{"formula": "BuNH2 adsorbed on amorphous SiO2 with 4.1 F per nm²", "case": "coverage 0.69 per nm², intact", "xc": "HSE06-D3//r2SCAN+rVV10", "remark": "not checked against measurements; distant slab atoms move, so it may depend on the cell's size; one small patch, and a learned potential made the glass; the surface is metastable, as it has a lower form", "adsorption energy (negative if bound) [eV]": -0.99}